DFT results

Formula, Space group, Case, Functional, Remark, Result
Cs2AuCl, #123, -, HSE, without LO-TO splitting, top zone-centre optical mode 100 cm⁻¹
B3NP2, Imm2, +1.2% uniaxial strain along [001], DD-RSH-CAM, -, calculated direct band gap 2.026 eV